| crystal | symmetry | case | theory | remark | result |
|---|---|---|---|---|---|
| gaseous TiF4(py) | - | name: tetrafluoro(pyridine)titanium | G0W0@ωB97X-D3(BJ)//ωB97X-D3(BJ) | not checked against measurements | binding energy of occupied level 1 (counted from the highest, with levels of like energy grouped) 10.6 eV; binding energy of occupied level 2 (counted from the highest, with levels of like energy grouped) 11.4 eV; binding energy of occupied level 3 (counted from the highest, with levels of like energy grouped) 11.8 eV; binding energy of occupied level 4 (counted from the highest, with levels of like energy grouped) 13.8 eV; binding energy of occupied level 5 (counted from the highest, with levels of like energy grouped) 14.0 eV; binding energy of occupied level 6 (counted from the highest, with levels of like energy grouped) 14.3 eV |
| free-standing (111) slab of cubic (Fm-3m) ZrO<sub>2</sub> with 5 cation layers | - | H<sub>2</sub>O coverage of 2 per 45 Å² on each side | PBEsol on r²SCAN+rVV10 geometries | not checked against measurements; the film left that phase as it relaxed, and what it became depends on the search | excess energy per surface area (mean of both faces, relative to the crystal and free H2O at 0 K) 0.017 J/m²; energy relative to the bulk monoclinic (P21/c) phase and free H2O at 0 K 148.1 meV per cation |
| α-cristobalite SiO2(101) with 4.9 single silanols per nm² | - | band of the S-H stretch of SH bonded to Hf (one mode per cell) at the reacting site after the step O-Hf(OMe)3* + H2S → O-Hf(OMe)2(SH)* + MeOH (earlier: Hf(OMe)4 monomer binds at O-H and loses OMe as MeOH), 1.6 nm² cell | r²SCAN+rVV10 | such values missed their lab check in r2SCAN+rVV10; the product may have lower forms | harmonic wavenumber 2688 cm-1; anharmonic wavenumber (Morse estimate) 2584 cm-1; harmonic wavenumber with D in place of H 1930 cm-1 |
| OH-terminated anatase TiO<sub>2</sub>(001) (4.7 terminal OH nm⁻²) | - | N atom (bonded to 3 C, and to Ti of the surface) of intact adsorbed NEt3, θ = 0.78 nm⁻² | PBEsol ΔSCF on r²SCAN+rVV10 geometries | not checked against measurements; the real surface's full reconstruction is left out; at best metastable, as a reacted form is lower | core-level N 1s binding-energy shift (relative to N bonded to 3 C in gaseous NEt3) 0.35 eV |
| Cl loss from adsorbed AlCl₃ to give AlCl₂* and Cl* on the Al/Rh termination of RhAl(110) after preadsorption of 11.9 F atoms nm⁻² | - | surface cell area 1.01 nm² | harmonic transition-state theory on r²SCAN+rVV10//rev-vdW-DF2 | the same calculation in rev-vdW-DF2 missed its lab check on clean surfaces' barriers; the surface itself rearranges; counts from the reactant's rearranged layer; may include a further rebuilding of the surface; any barrier to entering the layer is left out; may be too fast, as any rise to the separated fragments isn't counted | log10 of the reaction probability per collision from the gas (300 °C, if the layer doesn't block it) 0.0 |
| bare (111)-oriented aluminum surface | - | F atom (bonded to W; F-W 1.84 Å; one of 2 alike) of intact adsorbed WF6, θ = 0.91 nm⁻² | r²SCAN+rVV10 | partly dissociated, with a bond stretched by over 18%; at best metastable, as a reacted form is lower | height above the adsorbate-free surface's top heavy atom 3.4 Å |
| atomic N adsorbed on Si-terminated NbSi2(10-12) precovered with 15.6 Si per nm² | - | 1.53 nm² cell | optB88-vdW//rev-vdW-DF2 | the same calculation in rev-vdW-DF2 missed its lab check on clean surfaces; the surface itself rearranges; the layer rearranges into a lower form than its reference; the layer has a lower arrangement that the search missed; the layer is metastable | formation energy (against NH3(g) and H2(g)) -0.07 eV; change in adsorption energy from the clean surface (positive if weaker) 0.46 eV |
| W substituting for Al at the Σ5 (210)[001] symmetric tilt grain boundary in CsCl-type NiAl | - | 1.36 solute atoms per nm² | r²SCAN + Landauer transport | this method missed its lab check on pure metals' clean boundaries; may not be converged | specific resistance added to the clean boundary's 0.219 fΩ m²; specific resistance 1.04 fΩ m²; mean electron reflection probability 51.3 %; Landauer conductance per area 0.4953 ×10¹⁵ S/m² |
| amorphous In-Ga-Zn-O (In:Ga:Zn = 2:1:1) | - | O atom (neighbours Ga at 1.90 Å (which has 4 O), In at 2.11 Å (5 O), In at 2.21 Å (6 O), Zn at 2.25 Å (5 O); 3.72 Å from the defect) at an O vacancy (charge 0; the missing O was bonded to 2 In, 1 Ga and 1 Zn; nearest metals Ga at 2.2 Å, Zn at 2.2 Å, In at 2.3 Å, In at 2.6 Å and In at 3.0 Å), 1 eV broadening applied, energy calibrant: measured ZnO peak | r²SCAN with a full core hole | not checked against measurements; a learned potential made the glass; includes a lasting rearrangement of the glass | peak cross-section of the O K-edge absorption (1st of 3 peaks) 1.00 Mb; peak cross-section of the O K-edge absorption (2nd of 3 peaks) 0.88 Mb; peak cross-section of the O K-edge absorption (3rd of 3 peaks) 0.46 Mb |
| the aqueous cleavage of the Ta-O bond of TaO(OH)2-OTaO(OH)2 (a cluster model of Ta2O5) by HF2⁻ | - | 1 further explicit water, etchant at 1 mol/L, a path on which the metal first binds the new group | ωB97M-V/SMD//B3LYP-D4 | this method missed its lab check; includes the metal's uptake of water; the metal may hold too few waters; with so few waters the separated reactants lie too high, so the etchant seems too reactive; forms with a further bridge, which can be much lower, were left out | Gibbs energy of the product complex relative to the separated reactants (25 °C) -82.5 kJ/mol |
| amorphous gallium-zinc oxide (1:5 Ga:Zn) | - | O atom (bonded to 1 Ga and 2 Zn; 3.44 Å from the defect) at interstitial H (charge -1; as a hydroxyl; nearest metals Zn at 2.4 Å, Ga at 2.4 Å, Zn at 2.5 Å, Zn at 2.7 Å and Zn at 2.7 Å) | r2SCAN | not checked against measurements; a learned potential made the glass; metals trap two of the electrons, and in HSE06 such forms are almost never as stable as charge +1; includes a lasting rearrangement of the glass; without the cell's charged background, about 0.2 eV higher per unit of positive charge; with the core hole its sign may differ | initial-state O 1s binding-energy shift (relative to its element's mean in the defect-free film) -0.19 eV; initial-state O 1s binding-energy shift (relative to the same atom without the defect) -0.45 eV |
| gaseous IrHF | - | name: fluorohydridoiridium | binary-encounter-Bethe (BEB) theory on G0W0 levels//ωB97X-D3(BJ) | not checked against measurements; a ground state's spin is unsure | peak total electron-impact ionization cross section 8.60 Å²; electron energy at the peak of the ionization cross section 80 eV |
| H_i in the interface region of HfO<sub>2</sub> on In-terminated InP(001) | - | 6.2 Å into the InP from interface 2, the lower cation-terminated (001) face of InP against HfO2, bonded to 1 P at charge +1, bonded to 1 In at charge -1 | TASK | one site in one model; its depth differs with its charge; the same calculation in HSE06 missed its lab check | effective correlation energy U (charge 0) -0.87 eV |
| 2H-AlN | - | B<sub>Al</sub>-Sc<sub>Al</sub> associate, charge 0, C1 symmetry, local vibrational mode: the 2nd highest of 2, mostly of atoms other than the defect's B, in a phonon gap | r2SCAN | its lab check passed, but had no case like this | harmonic wavenumber 600 cm-1; harmonic wavenumber (¹⁰B in place of ¹¹B at the defect's B) 601 cm-1 |
| rhombohedral Bi<sub>2</sub>Te<sub>3</sub> | - | Sn<sub>Te</sub>, 6c site, 3 Bi and 2 Te neighbors at an average distance of 3.36 Å | DD-RSH-CAM | this charge state isn't settled | distance from the Sn atom to its nearest neighbour, Te (charge 0) 2.98 Å; displacement of the Sn atom from the lattice site (charge 0) 0.54 Å |
| amorphous In-Ga-Zn-O (In:Ga:Zn = 3:1:1) | - | Ga atom (with a share of the trapped electrons; neighbours O at 1.86, 1.90 and 1.91 Å; nearest metal In at 2.70 Å; 1.71 Å from the defect) at an O vacancy with one H 2.9 Å away (charge -1; as H on metal; the missing O was bonded to 2 In, 1 Ga and 1 Zn; the metals nearest to the vacant site are In at 1.4 Å, Ga at 1.7 Å, In at 2.5 Å, Zn at 2.5 Å and In at 3.6 Å) | r2SCAN | not checked against measurements; a learned potential made the glass; metals trap two of the electrons, and in HSE06 such forms are almost never as stable as charge +1; without the cell's charged background, about 0.2 eV higher per unit of positive charge; with the core hole its sign may differ | initial-state Ga 1s binding-energy shift (relative to its element's mean in the defect-free film) -0.01 eV; initial-state Ga 1s binding-energy shift (relative to the same atom without the defect) 0.12 eV |
| hydrogen transfer to the surface (SiH<sub>3</sub>CH<sub>3</sub>* → SiH<sub>2</sub>CH<sub>3</sub>* + H*) on Si-terminated Mo<sub>3</sub>Si(110) with an initial Si adatom density of 17.7 nm⁻² | - | surface cell area 1.35 nm² | harmonic transition-state theory on rev-vdW-DF2 | this method missed its lab check on clean surfaces' barriers; the surface itself rearranges; the layer rearranges into a lower form than its reference; the search may have missed a lower arrangement of the layer | log10 of the backward rate constant in s⁻¹ (300 °C, per site at unit coverages) 1.5 |
| amorphous indium-gallium oxide (2:1 In:Ga) | - | In atom (neighbours O at 2.11, 2.14, 2.22, 2.25, 2.28 and 2.29 Å; nearest metal Ga at 3.14 Å; 2.23 Å from the defect) at an O vacancy (charge +2; the missing O was bonded to 2 In and 1 Ga; nearest metals In at 2.2 Å, In at 2.2 Å, Ga at 2.9 Å, In at 3.1 Å and Ga at 3.2 Å) | LAK on r²SCAN geometries | such values missed their lab check, which had only other elements; a learned potential made the glass | quadrupole coupling C_Q of ¹¹⁵In 185 MHz; field-gradient asymmetry η 0.73 |
| β-Si<sub>3</sub>N<sub>4</sub>(0001) with surface densities of 6.0 OH/nm² and 6.0 NH/nm² | - | etch step (*N)2(*NH)SiF + HF(g) + NH3(g) → (*N)2SiF2···*NH2 + NH3(g) (HF adding across the Si-N back bond (to *NH), with NH3 as the proton's relay), 1.50 nm² surface cell | ωB97M-V//r²SCAN+rVV10 with a CCSD(T) cluster correction | r2SCAN+rVV10 missed its lab check on barriers; a lower path may exist; the surface is metastable, as it has a lower form | activation barrier (from the adsorbed state) 1.73 eV; transition-state energy (relative to the separated reactants) 0.49 eV; reverse barrier (from the adsorbed products) 0.87 eV; overall barrier (largest rise from any state to a later one, desorption included) 1.73 eV |
| aqueous conversion of [Ce(C10H13N2O8)(H2O)2] (distorted dodecahedral, doublet, ligand bound by 2 amine N and 4 carboxyl O, protonated at carboxyl O) to [Ce(C10H13N2O8)] (octahedral, doublet, ligand bound by 2 amine N and 4 carboxyl O, protonated at carboxyl O) | - | balanced by liquid water; ligand, in any protonation state: ethylenediaminetetraacetate | r²SCAN-D4/SMD//B3LYP-D4 with no outer waters | not checked against measurements; Ce's f orbital was held fixed, which can move it by several kJ/mol | standard Gibbs energy change at 25 °C 15.8 kJ/mol |
| H_i in a-Sn-Zn-O (Sn:Zn = 1:2) | - | sample average | HSE06 + transition-state theory with r²SCAN prefactors | a learned potential made the glass; the activation energy is too high, to judge by measurements on In-Ga-Zn oxides | activation energy of the defect's diffusivity (charge +1, 100 to 400 °C) 1.12 eV |
| porous low-k organosilicate glass (SiCOH) with two methyl groups per three Si atoms (simulated as Si<sub>27</sub>C<sub>18</sub>O<sub>45</sub>H<sub>54</sub>) | - | reaction Si-O + H2S → Si-SH + H-O of one molecule with one Si-O bond, one representative site, d(Si–O) = 1.61 Å, ∠Si–O–Si = 149°, attacked Si bound to 4 O, leaving O to 2 Si | transition-state theory on r²SCAN+rVV10 | not checked against measurements; the glass is a bond-switching model; rough, as the saddle's unstable mode wasn't resolved; no tunnelling or back reaction | log10 of the prefactor in s⁻¹ (including the zero-point term, 25 °C) 11.3; log10 of the rate constant in s⁻¹ (once the molecule is beside the bond, 400 °C) -6.1; log10 of the rate per bond in s⁻¹ (in equilibrium with the gas at 1 bar, 400 °C) -9.5; log10 of the prefactor in s⁻¹ (including the zero-point term, 400 °C) 10.8; log10 of the rate constant in s⁻¹ (once the molecule is beside the bond, 900 °C) 1.0; log10 of the rate per bond in s⁻¹ (in equilibrium with the gas at 1 bar, 900 °C) -3.3 |
| an In vacancy with added 2 H near the interface of amorphous HfO2 on amorphous In2O3 | - | 3.0 Å into the amorphous In2O3 from interface 1 | r2SCAN | one site in one model; the glass itself may hold the carrier; includes a wider rearrangement of the stack; the same calculation in HSE06 missed its lab check | transition level above valence band of amorphous In2O3 (+5/+3) 0.04 eV; transition level above valence band of amorphous In2O3 (+5/+1) 0.07 eV; transition level above valence band of amorphous In2O3 (+3/+1) 0.10 eV; transition level above valence band of amorphous In2O3 (+1/-1) 1.12 eV |
| zincblende InP | F-43m, No. 216 | Ni<sub>i</sub>, q = +1, 1 unpaired spin, without phonon-carrier scattering | PBEsol (partly with r²SCAN force constants) + T-matrix and Boltzmann transport | the same calculation in r2SCAN missed its lab check on dopants that give free carriers; the defect's scattering is probably a little low; leaves out scattering by the defect's spin or reorientation; from a small supercell, whose images affect the defect strongly; sensitive to a small gap between the defect's levels | threshold defect concentration (lowering the lattice thermal conductivity at 300 K by 10%) 2.6e+18 cm⁻³; threshold defect concentration (lowering the lattice thermal conductivity at 300 K by 50%) 4.6e+19 cm⁻³ |
| Mg on Ga's site near the interface of amorphous SiO2 on amorphous InGaZnO4 | - | 2.7 Å into the amorphous InGaZnO4 from interface 1 | TASK | one site in one model; shallow levels aren't counted | stable charge with the Fermi level at the VBM of amorphous InGaZnO4 1 e; stable charge with the Fermi level at the CBM of amorphous InGaZnO4 -1 e |
| amorphous indium-zinc oxide (1:3 In:Zn) | - | Zn atom (bonded to 5 O; 3.51 Å from the defect) at interstitial H (charge +1; as a hydroxyl; nearest metals Zn at 2.3 Å, Zn at 2.5 Å, In at 2.8 Å, In at 2.8 Å and In at 3.0 Å) | HSE06 on r²SCAN geometries | such values missed their lab check; a learned potential made the glass; includes a lasting rearrangement of the glass | quadrupole coupling C_Q of ⁶⁷Zn 7.3 MHz |
| Pt | Fm-3m, No. 225 | He<sub>i</sub>, another low-energy configuration, He with 6 neighboring Pt, 1.97 Å from the closest Pt site of the perfect crystal | r²SCAN+rVV10 on rescaled r²SCAN geometries | not checked against measurements; run without spin, though r2SCAN would give the crystal moments | relative energy (above r2SCAN's most stable site, which has He next to 2 Pt; without zero-point energy) 0.00 eV |
| first transition state in the aqueous cleavage of the Ge-Ge bond of Ge(OH)2F-GeH3 (a cluster model of germanium) by F⁻ | - | 3 further explicit waters, etchant at 1 mol/L, associative path; at this point: Ge-O forms and H transfer | B3LYP-D4/C-PCM | - | Ge-Ge distance (bond to the leaving group) 2.433 Å; magnitude of the imaginary frequency 485 cm-1; Ge-O distance (forming bond) 2.191 Å; angle between the forming bond and the bond to the leaving group 90 degrees |
| amorphous In-Ga-Zn-O (In:Ga:Zn = 1:2:1) | - | O atom (bonded to 1 Ga and 3 Zn; 3.01 Å from the defect) at interstitial H (charge -1; as a hydroxyl; nearest metals In at 2.5 Å, Zn at 2.6 Å, In at 2.7 Å, In at 2.7 Å and Zn at 2.8 Å) | r2SCAN | such values missed their lab check; a learned potential made the glass; it may ionize in a larger cell; metals trap two of the electrons, and in HSE06 such forms are almost never as stable as charge +1; includes a lasting rearrangement of the glass | quadrupole coupling C_Q of ¹⁷O 2.11 MHz; field-gradient asymmetry η 0.51 |
| Mo<sub>2</sub>C | Pbcn, No. 60 | vacancy-mediated Ti diffusion, Mo-site substitution plus Mo vacancy, a < c < b cell convention | PBEsol on r²SCAN geometries | the same calculation in r2SCAN missed its lab check | activation energy of diffusion at a fixed vacancy concentration 2.78 eV |
| amorphous indium-zinc oxide (5:1 In:Zn) | - | O atom (bonded to 4 In; 2.88 Å from the defect) at an O vacancy holding two H (charge 0; as two H on metals; the missing O was bonded to 3 In; nearest metals In at 1.8 Å, In at 2.3 Å, In at 2.4 Å, In at 3.1 Å and In at 3.3 Å) | HSE06 on r²SCAN geometries | such values missed their lab check; a learned potential made the glass | quadrupole coupling C_Q of ¹⁷O 2.13 MHz |
| O vacancy capturing one H in amorphous Sn-Zn-O (Sn:Zn = 2:1) | - | site-averaged | HSE06 + transition-state theory with r²SCAN prefactors | a learned potential made the glass; not checked against measurements; in r2SCAN it would probably ionise first at some sites | log10 of the lowest-barrier hop's rate per second (charge +1, from H on metal to a hydroxyl, at 100 °C) -0.4; log10 of the lowest-barrier hop's rate per second (charge +1, from H on metal to a hydroxyl, at 250 °C) 3.5; log10 of the lowest-barrier hop's rate per second (charge +1, from H on metal to a hydroxyl, at 400 °C) 5.7 |